With r2SCAN+rVV10, we obtain for a freestanding HfO2 membrane with (011) faces and 8 cation layers, derived from the polar oIII polymorph (Pca2_1) (polar axis along c, clean surfaces) (remark: not checked against measurements; includes the effect of the field from its faces' net charge; it may have no barrier to the lower form; only metastable) a slab energy in excess of the bulk crystal divided by the total area of both surfaces of 2.156 J/m², an energy difference E − E_m (m: bulk monoclinic P21/c phase) of 669.5 meV per cation and an energy relative to the most stable structure found for this film of 104 meV per cation.

Calculations on a free-standing (111) film of 5 cation layers cut from polar orthorhombic (Pca21) Hf0.5Zr0.5O2 (polar axis c, Hf and Zr in alternate planes, with 4 × (O added as a peroxide) on each face per 45 Å² cell) with one-shot HSE06 on r2SCAN+rVV10 orbitals and geometries (remark: not checked against measurements; includes the effect of the field from its faces' net charge) yield a surface excess energy per unit area relative to the parent crystal and gaseous O2 at 0 K, averaged over both sides of 2.262 J/m², a formation energy relative to monoclinic P21/c bulk and gas-phase O2 at 0 K of 707.1 meV per cation and an oxygen adsorption energy E_ads per adatom in the peroxo configuration, with respect to the clean film and O2 (exothermic if negative) of 0.685 eV.

With PBEsol on r2SCAN+rVV10 geometries, we obtain for a freestanding ZrO2 membrane with (101) faces and 8 cation layers, derived from the polar oIII polymorph (Pca2_1) (polar axis along c, 3 H2O adsorbed on each surface per 37 Å² cell) (remark: not checked against measurements; includes the effect of the field from its faces' net charge; it may have no barrier to the lower form; only metastable) a surface excess energy per unit area relative to the parent crystal and gaseous H2O at 0 K, averaged over both sides of -0.050 J/m² and a formation energy relative to monoclinic P21/c bulk and gas-phase H2O at 0 K of 37.8 meV per cation.

Calculations on an unsupported (0001) nanosheet of 6 cation layers taken from the wurtzite polymorph of ZnO (P6_3mc) (2×2 surface unit cell (36 Å²) with 4 each of NH2⁻ and H⁺ adsorbed on the positive and negative sides, respectively) with one-shot HSE06 on r2SCAN+rVV10 orbitals and geometries (remark: not checked against measurements; includes the effect of the field from its faces' net charge) yield a surface excess energy per unit area relative to the parent crystal and gaseous NH3 at 0 K, averaged over both sides of 1.054 J/m² and a formation energy from bulk wurtzite (P63mc) and free NH3 molecules at 0 K of 198.3 meV per cation.